Simulation summary

compound  symmetry  system  theory  remark  ΔE_sub [eV]
La2Ni3IrGe4  Cmm2  As substituting for Ge (next to 2 Ir and 2 Ni), 1 in 12  MACE-MPA-0 (machine-learned potential)  -  -0.1
disilicon carbide  I41/amd  Ge_C center, 1 out of 10  LDA+SOC  -  0.7
ordered GaP0.875As0.125  Fmm2  Sb_P center (site 3 of 3), 1 out of 14  LDA  doubtful: it includes the strain energy of another functional's geometry  1.0
stannite-type copper zinc silicon selenide  -  Ga_Zn center, 1 out of 4  PBEsol  -  0.9